DFT results

crystal & symmetry & theory & cell volume per atom [A^3/atom] \\
\hline
Tl2AgRhF6 & Fm-3m & r²SCAN & 16.3 \\
GaSbO3 & R-3 & r2SCAN+rVV10 & 14.7 \\
ordered NbW$_{0.75}$Mo$_{0.25}$ & Pmmm & r²SCAN & 16.8 \\
Nb4FeSi & P4/mcc & r²SCAN & 16.2 \\
intermetallic MgCuAgGa & F$\bar{4}$3m & r²SCAN & 15.4 \\
strontium neptunium molybdenum oxide (Sr$_{2}$NpMoO$_{6}$) & P2$_{1}$/c & r2SCAN+U & 14.3 \\
strontium cobalt nickel phosphide (SrCoNiP$_{2}$) & I$\bar{4}$m2 & r²SCAN & 16.7 \\
Mn(VO)$_{2}$(PO$_{4}$)$_{2}$·4H$_{2}$O & I4/m & r2SCAN+U & 9.8 \\
Ba2Cu5Si4 & C2/m & r²SCAN & 19.6 \\
intermetallic BaRh$_{2}$Al$_{3}$ & Cmcm & r²SCAN & 19.6 \\
Sc2IrGe2 & C2/m & r²SCAN & 18.1 \\
Ba$_{3}$CdTe$_{2}$O$_{9}$ & P$\bar{3}$m1 & r²SCAN & 15.2 \\
calcium silver tin sulfide (CaAgSn$_{2}$S$_{4}$) & P2/m & r²SCAN & 22.4 \\
intermetallic Cu$_{5}$Zn$_{4}$In & P4/mmm & r²SCAN & 13.3 \\
Y$_{8}$Si$_{3}$AsTe$_{4}$ & R$\bar{3}$m & r2SCAN+rVV10 & 27.1 \\
RbCrGe$_{2}$Cl$_{8}$ & P$\bar{3}$ & r2SCAN+U+rVV10 & 25.4 \\
La2IrGa10 & I4/mmm & r²SCAN & 19.5 \\
intermetallic Sr$_{2}$LaZn$_{9}$ & R$\bar{3}$m & r²SCAN & 19.9 \\
magnesium iridium platinum germanide (Mg$_{2}$Ir$_{3}$PtGe$_{4}$) & P$\bar{4}$m2 & r²SCAN & 17.0 \\
cobalt niobium sulfide (CoNb$_{2}$S$_{4}$) & Pnnm & r²SCAN & 16.7 \\
HfZr5P6 & C2/m & r²SCAN & 18.4 \\
Co$_{5}$V$_{2}$O$_{8}$(OH)$_{4}$ & C2/m & r2SCAN+U & 9.8 \\
lanthanum palladium antimonide (LaPd$_{2}$Sb$_{2}$) & P4/nmm & r²SCAN & 23.0 \\
C$_{9}$H$_{9}$BrCuN$_{5}$ & P$\bar{1}$ & r2SCAN+rVV10 & 10.5 \\